First-principles data

Q: What does HSE give for a (001) surface slab of Mg5In2Sn2 (about 12 Å thick (on the ordered crystal's own axes), with Ga for the outermost In)?
A: The calculated band gap is 0.0 eV.

Q: What does HSE give for a (100) slab of Hf2Al (I4/mcm, No. 140) (16.9 Å film)?
A: The calculated band gap is 0.0 eV.